r²SCAN gives a neutral Bi vacancy (site 1 of 2) in Sc4AsBi3 (Cmmm) (32-atom cell) a density of states within about 0.4 eV of the Fermi energy of 0.402 states/eV per atom.
HSE predicts that Hf substituting for Ti in Ti3Ni (Pm-3n) (1 in 24) has a density of states within about 0.4 eV of the Fermi energy of 0.838 states/eV per atom.
DFT-LDA predicts that neutral H in an interstitial position in RuNi₆Zn (P4/mmm, No. 123) (32-atom supercell) has a density of states within about 0.4 eV of the Fermi energy of 1.347 states/eV per atom.
HSE12s predicts that a neutral Co-on-vanadium antisite in ZrVCo₄ (F4̄3m, No. 216) (24-atom supercell) (remark: doubtful: the cells may be in different spin or electronic states, so their differences needn't come from the stated change) has a density of states within about 0.4 eV of the Fermi energy of 0.426 states/eV per atom, a near-E_F spin polarization of 22.87 %, a net μ_spin per cell of 35.84 Bohr magnetons and a highest spin moment of any atom of 2.174 Bohr magnetons.
HISS gives a neutral Sc vacancy defect in YScCu (P31m, No. 157) (27-atom supercell) a density of states within about 0.4 eV of the Fermi energy of 0.580 states/eV per atom.
rMS-RPBEl gives a Pt dopant on an Al site in Ti₂AlN (P6₃/mmc, No. 194) (12.5% Pt doping) a density of states within about 0.4 eV of the Fermi energy of 0.421 states/eV per atom.
GGA-PBEsol gives a neutral Pd-on-Sc antisite in ScPtPd2 (P4/mmm) (32-atom cell) a density of states within about 0.4 eV of the Fermi energy of 0.819 states/eV per atom.
r²SCAN gives Mo5Cr3N8 (Pmm2) a density of states within about 0.4 eV of the Fermi energy of 0.537 states/eV per atom.
HSE predicts that substitutional Ce in W (Im3̄m, No. 229) (1 out of 32) has a density of states within about 0.4 eV of the Fermi energy of 0.329 states/eV per atom.
HSE gives a neutral Pt-on-Se antisite (site 7 of 9) in Pt5Se9Te (P1) (30-atom cell) a density of states within about 0.4 eV of the Fermi energy of 0.107 states/eV per atom.
r2SCAN+D3(BJ)-ATM predicts that SrHfCu₄Al₂ (P6̄m2, No. 187) has a density of states within about 0.4 eV of the Fermi energy of 0.436 states/eV per atom.
BEEF-vdW gives a Rh dopant on an Ir site in MoIrCo₂ (P4/mmm, No. 123) (1 out of 8) a density of states within about 0.4 eV of the Fermi energy of 0.979 states/eV per atom, a near-E_F spin polarization of 2.34 %, a net μ_spin per cell of 6.162 Bohr magnetons and a highest spin moment of any atom of 0.479 Bohr magnetons.
HSE predicts that HfUN₂ (P4/mmm, No. 123) has a density of states within about 0.4 eV of the Fermi energy of 0.536 states/eV per atom and a mixing energy relative to UN and HfN in the Fm3̄m structure of 62.36 meV per atom.
r²SCAN predicts that a Hf dopant on an In site in PdIn (Pm3̄m, No. 221) (1 out of 16) has a density of states within about 0.4 eV of the Fermi energy of 0.361 states/eV per atom.
rVV10 gives Pt substituting for Fe (next to 4 Al and 4 Fe) in Fe3Al (Fm-3m) (16.7% Pt) a density of states within about 0.4 eV of the Fermi energy of 0.753 states/eV per atom, a near-E_F spin polarization of -24.88 %, a net μ_spin per cell of 10.57 Bohr magnetons and a highest spin moment of any atom of 2.574 Bohr magnetons.
r²SCAN gives F substituting for Cl in Cs2NbClI5 (I4mm) (1 in 4) a density of states within about 0.4 eV of the Fermi energy of 0.707 states/eV per atom.
GGA-PBEsol predicts that LaYS₂ (R3̄m, No. 166) has a density of states within about 0.4 eV of the Fermi energy of 0.476 states/eV per atom.
rev-vdW-DF2 predicts that Ga substituting for B (site 1 of 3) in Nb2B3 (C2/c) (1 in 30) has a density of states within about 0.4 eV of the Fermi energy of 0.294 states/eV per atom.
HISS predicts that Sr substituting for Sc in AlB2-type ScB2 (P6/mmm) (12.5% Sr) has a density of states within about 0.4 eV of the Fermi energy of 0.205 states/eV per atom.
r2SCAN+rVV10 gives a neutral F vacancy defect (site 2 of 3) in PdF₅ (C2/c, No. 15) (36-atom supercell) a density of states within about 0.4 eV of the Fermi energy of 0.810 states/eV per atom.
r2SCAN+SOC predicts that Be17Zr2 (R-3m) has a density of states within about 0.4 eV of the Fermi energy of 0.153 states/eV per atom.
r²SCAN predicts that an Ag dopant on a Pt site in CoPt₄ (C2/m, No. 12) (1 out of 24) has a density of states within about 0.4 eV of the Fermi energy of 0.937 states/eV per atom, a near-E_F spin polarization of -28.57 %, a net μ_spin per cell of 20.97 Bohr magnetons and a highest spin moment of any atom of 2.260 Bohr magnetons.
GGA-PBEsol gives a Cd dopant on an Al site in Co₂NiAl (P4/mmm, No. 123) (1 out of 8) a density of states within about 0.4 eV of the Fermi energy of 1.176 states/eV per atom, a near-E_F spin polarization of -64.40 %, a net μ_spin per cell of 23.45 Bohr magnetons and a highest spin moment of any atom of 1.412 Bohr magnetons.
HSE gives a Nb dopant on an In site in Cu3Au-type Pt₃In (1 out of 8) a density of states within about 0.4 eV of the Fermi energy of 0.489 states/eV per atom.